HSE06 on r²SCAN geometries gives an In atom (bonded to 5 O; 2.45 Å from the defect) at an O vacancy (charge +2; the missing O was bonded to 3 In and 1 Ga; nearest metals Ga at 2.0 Å, In at 2.3 Å, In at 2.4 Å, In at 2.9 Å and In at 3.5 Å) in amorphous oxide with a metal composition of In:Ga:Zn = 10:1:1 (remark: such values missed their lab check, which had only other elements; a learned potential made the glass; includes a lasting rearrangement of the glass; the sign means little, as η is near 1) a nuclear quadrupole interaction constant C_Q(¹¹⁵In) of -199 MHz.